crystal & space group & method & E$_{mix}$ (ref. Mg$_{3}$Nd and Cd$_{3}$Nd, both Fm$\bar{3}$m) [meV atom⁻¹] & VRH Poisson's ratio & polycrystalline longitudinal elastic wave velocity v$_{l}$ [km/s] & shear sound speed (polycrystalline) [km/s] & elastic Debye temperature θ$_{D}$ [K] \\
\hline
Mg2CdNd & Fm-3m & HSE12 & -8.190 & 0.386 & 5.160 & 2.221 & 253.2 \\